Computed values

Σ17 [001] symmetric tilt grain boundary on the (410) plane of rocksalt TiN; DFT-PBEsol (remark: not checked against measurements); work of separation per unit area: 1.60 J m⁻²
Cl on O's site in a stack of orthorhombic Hf0.5Zr0.5O2 between W(001) electrodes, 2.3 Å from the electrode's outer plane at interface 1, at a site bonded to 2 Hf + 1 W, 7.5×10¹³ per cm²; DFT-PBEsol (remark: one site in one model; includes a wider rearrangement of the stack; the oxide holds a little charge at the Fermi level; only its sign was checked against measurements); electron injection barrier shift (positive = EWF increase): 0.16 eV
a free-standing (001) film of 6 cation layers cut from antipolar orthorhombic (Pbca) ZrO2, indexed on a 10.1 × 5.3 × 5.1 Å cell, in-plane lattice relaxed, with areas as cut, bare; r2SCAN+rVV10 (remark: not checked against measurements; the k-mesh can miss a band edge); EA (bulk band edge, mean of both faces): 2.84 eV
β-Ga2O3 (C2/m), Cu on Ga's site, charge 0, spin 1, on the Ga site with 6 O at a mean 2.00 Å, about Cs symmetry, nucleus: Ga with 4 O at 1.83 to 1.87 Å, 3.28 Å from the atom with the most spin; r2SCAN on HSE06 geometries; ⁶⁹Ga quadrupolar coupling constant CQ: 15.2 MHz; N↑ − N↓ in the atom's Voronoi cell: 0.000 electrons
clean Cu(111), reaction Hf(NEtMe)4 → C12H31HfN4* + H* (by C-H scission; Hf(NEtMe)4 = tetrakis(ethylmethylamido)hafnium) at a full inhibitor layer of pyridine (bound by pyridine → C5H4N* + ½ H2; 4.7 per nm²), less one molecule per cell,, A = 1.48 nm², P = 10 Pa; transition-state theory on rev-vdW-DF2//r2SCAN+rVV10 (remark: not checked against measurements; with estimated vibrations); Arrhenius Ea of the reaction from the adsorbed state at 250 °C: 1.78 eV; log10 of the first-order rate constant for reaction of the adsorbed species, in s⁻¹, at 250 °C: -4.7; decadic logarithm of the reverse reaction rate constant, k in s⁻¹, at 250 °C: 8.3; decadic logarithm of the reaction probability per incident molecule at 250 °C: -17.7
TiI4 adsorbed on bare α-Al2O3(0001), coverage 0.73 per nm², intact; r2SCAN+rVV10 (remark: partly dissociated, with a bond stretched by over 18%; at best metastable, as a reacted form is lower in r2SCAN+rVV10); energy cost of deforming the surface to its adsorbed geometry: 3.39 eV; distortion energy of the adsorbate, E_dist,ads: 4.86 eV; interaction energy between the deformed adsorbate and the deformed surface: -11.35 eV; E_ads,nl (nonlocal dispersion part of the adsorption energy): -0.80 eV; ZPE change on adsorption: 0.02 eV; harmonic wavenumber of the highest-frequency adsorbate mode: 321 cm⁻¹
O substituting for one Pd atom at a depth of 4.5 Å in Pd(111), structural relaxation displaces oxygen from the site; rev-vdW-DF2; Δz of O from the topmost clean-surface atoms (positive outward): -3.40 Å; O offset from the lattice site: 1.11 Å; shortest d(O–Pd): 1.99 Å; Bader charge on O: -0.65 e; maximum host-atom displacement: 0.06 Å
the aqueous conversion of [Fe(NH3)3(H2O)3]³⁺ (octahedral, sextet) to [Fe(NH3)3(H2O)4]³⁺ (capped octahedral, sextet), balanced by liquid water; LC-ωPBE-D3(BJ)/SMD//B3LYP-D4 with no outer waters (remark: not checked against measurements); standard Gibbs energy difference (products − reactants) at 25 °C: 50.0 kJ mol⁻¹
isolated system of one neutral chlorine atom and one neutral zinc atom, zero of energy at infinitely separated atoms, lowest electronic state obtained; scalar-relativistic ωB97M-V (remark: not checked against measurements); interaction energy at a separation of 0.5 Å: 990.4 eV; interaction energy at a separation of 0.6 Å: 543.2 eV; interaction energy at a separation of 0.7 Å: 301.8 eV; interaction energy at a separation of 0.8 Å: 177.4 eV; interaction energy at a separation of 0.9 Å: 110.1 eV; interaction energy at a separation of 1 Å: 70.66 eV
aqueous-phase hydrolysis of the Si-N linkage by H3O⁺ in the Si(CH3)(OH)2-NHSiH3 cluster representing SiCN, 1 M etchant, 3 more waters treated explicitly, associative channel; LC-ωPBE-D3(BJ)/SMD//B3LYP-D4 (remark: this method missed its lab check; ωB97M-V's Si-N barriers are far below those from measured etch rates); Gibbs energy of activation at 25 °C taken as the largest increase from the reactants or any preceding minimum: 44.2 kJ mol⁻¹; log₁₀(k_TST/s⁻¹) per bond (25 °C, [etchant] = 1 M): 5.0
clean (110)-oriented NiAl surface, F atom (in F5W; bonded to W, and to Al of the surface; F-W 2.12 Å, F-surface Al 1.83 Å) of reacted WF6 (split into F5W (on Al and Ni) and F (on Al)), θ = 1.08 nm⁻²; r2SCAN ΔSCF on r2SCAN+rVV10 geometries (remark: its lab check passed, but had no case like this; other products may be lower); F 1s XPS peak position on a Fermi-referenced binding-energy scale calibrated with one measured line: 684.99 eV
Sc adatom on L12 Al3Sc(211) (Al/Sc-terminated), unreconstructed surface, lowest-energy termination; DFT-PBEsol (remark: the same calculation in r2SCAN missed its lab check on pure metals' adatoms; a lower path may exist); hopping barrier across [01-1]: 1.62 eV; activation energy Q for diffusion transverse to [01-1], formation plus migration, at exact stoichiometry and 300 °C: 2.98 eV; hopping barrier across [01-1] measured from the deepest metastable state on the hop path: 1.46 eV